Calculated properties

DFT (PBEsol) predicts that a neutral As vacancy in TaSiAs (P4/nmm) (under +1% of biaxial strain in the (001) plane, 24-atom cell, from the pure elements) has an E_form of 2.85 eV.

SevenNet-0 (machine-learned potential) predicts that the (110) surface of Co (Fm-3m) (8.7 Å film) has a surface formation energy of 2.25 J/m². In the lab, Co (Fm-3m) shows a mean surface energy of 2.282 J/m² (high temperature, near melting point).

DFT (PBEsol) predicts that NaFeO2 (C2/m) has a maximum site-projected spin moment of 3.517 Bohr magnetons. In experiments on NaFeO2 (β, Pna21), the ordered moment is 4.2 μB (for Fe, 290 K).

DFT (PBE) gives Sn6Ge3PbSi2 (C2) a mean atomic volume of 30.8 Å^3/atom.

HSEsol gives the (11-20) surface of AlB2P3 (P3m1) (6.8 Å film) an IP of 5.89 eV.

DFT (PBEsol) predicts that a (11-20)-oriented surface of copper chromium sulfide (CuCrS2) (R3m) (slab thickness = 3.5 Å) has a surface formation energy of 0.56 J/m².

DFT (PBE) gives tantalum nitride (TaN) (P6_3/mmc) a cell length a of 2.934 Å and a unit-cell edge length c of 11.71 Å.

DFT (PBE) gives a Nb3VC2N2(11-20) slab (P-6m2) (slab thickness = 5.4 Å) a WF of 3.43 eV.